First-principles data

O3 Pb1 Zn1 (R32), R32 order with 71% unlike pairs; HSE06; configurational energy (R3c ordering taken as zero): 29.75 meV/atom